First-principles data

Q: What does ωB97M-V/C-PCM//B3LYP-D4 give for the aqueous cleavage of the Si-N bond of Si(OPO(OH)2)(OH)2-NHSiH3 (a cluster model of nitride in phosphoric acid) by HF with H3O⁺ (3 further explicit waters, etchant at 1 mol/L, its parts already together, associative path) (remark: this method missed its lab check)?
A: The ΔG of the reactant complex vs. separated reactants (25 °C) is -7.7 kJ mol⁻¹.

Task: estimate the G0W0@ωB97X-D3(BJ)//ωB97X-D3(BJ) result for gaseous P(NHMe)3 (name: tris(methylamino)phosphine).
Answer: binding energy of the occupied level numbered 7 from the HOMO, degenerate sets counted once 13.8 eV, binding energy of the occupied level numbered 8 from the HOMO, degenerate sets counted once 13.8 eV, binding energy of the occupied level numbered 9 from the HOMO, degenerate sets counted once 14.7 eV, binding energy of the occupied level numbered 10 from the HOMO, degenerate sets counted once 14.9 eV, binding energy of the occupied level numbered 11 from the HOMO, degenerate sets counted once 15.3 eV and binding energy of the occupied level numbered 12 from the HOMO, degenerate sets counted once 15.9 eV

Task: estimate the r2SCAN+rVV10//rev-vdW-DF2 result for the reaction Co(tmeda)Cl2(g) + 5/3 Al(N(CH3)2)3(g) → CoAl(s) + 2/3 AlCl3(g) + 5 CH3NCH2(g) + 3/2 C2H4(g) + 2 HCN(g) + 9/2 H2(g) + CH4(g) (tmeda: tetramethylethylenediamine) (remark: this method missed its lab check, putting depositions too far uphill).
Answer: E$_{elec}$(products) − E$_{elec}$(reactants) 10.85 eV, thermodynamic driving force as ΔG of reaction at 200 °C, each gas at 1 bar 0.50 eV, thermodynamic driving force as ΔG of reaction at 300 °C, each gas at 1 bar -1.29 eV and thermodynamic driving force as ΔG of reaction at 400 °C, each gas at 1 bar -3.09 eV

Q: What does DD-PBE0 on r2SCAN geometries give for interstitial Rh in amorphous GeS$_{2}$ (Fermi level at mid-gap) (remark: not checked against measurements; a learned potential made the glass; no lower charge was tried; the guest binds to a flaw of the glass in some cells)?
A: The charge state with the lowest formation energy is -1 e.